First-principles data

DyTiO3Cl (C2/m) | HSE06 (remark: 4f levels left out) | theoretical minimum direct energy gap 5.00 eV | theoretical band gap with SOC 4.97 eV
Al2GeTe (I-42d) | HSE06 | theoretical minimum direct energy gap 1.61 eV | theoretical band gap with SOC 1.45 eV
Cu3PTe2S2 (Pmn21) | HSE06 | theoretical minimum direct energy gap 0.57 eV
SrGeO4H2 (I-42d) | HSE06 | theoretical minimum direct energy gap 6.25 eV | theoretical band gap with SOC 6.16 eV
Cs2NaSbBr6 (Fm-3m) | HSE06 | theoretical minimum direct energy gap 3.41 eV
Mg2Sn2As3P (C2) | r2SCAN | theoretical minimum direct energy gap 1.16 eV
Ce6WO12 (R-3) | HSE06 | theoretical minimum direct energy gap 1.11 eV
SrHfGeO5 (C2/c) | HSE06 | theoretical minimum direct energy gap 5.49 eV | mass per unit volume 6.18 g/cm³ | energy relative to competing phases -17 meV/atom
Sc4In2O9 (P-3c1) | PBE0 | theoretical minimum direct energy gap 6.29 eV | mass per unit volume 5.12 g/cm³
Ca2MgWO6 (P21/c) | HSE06 | theoretical minimum direct energy gap 4.96 eV | theoretical band gap with SOC 4.80 eV
SrZn2O3 (Pmn2_1) | HSE06 | theoretical minimum direct energy gap 3.24 eV
CeTh3O8 (R-3m) | HSE06 | theoretical minimum direct energy gap 3.74 eV | theoretical band gap with SOC 3.53 eV | mass per unit volume 9.43 g/cm³ | energy relative to competing phases 7 meV/atom
Sr3MoN4 (C2/c) | HSE06 | theoretical minimum direct energy gap 3.01 eV
double perovskite Ba2ZnWO6 | HSE06 | theoretical minimum direct energy gap 4.64 eV | theoretical band gap with SOC 4.55 eV | mass per unit volume 7.68 g/cm³ | energy relative to competing phases -4 meV/atom
KTbO2 (P6_3/mmc) | HSE06 (remark: 4f levels left out) | theoretical minimum direct energy gap 5.69 eV | theoretical band gap with SOC 5.55 eV
Ge5Te6 (P-31c) | HSE06 | theoretical minimum direct energy gap 0.85 eV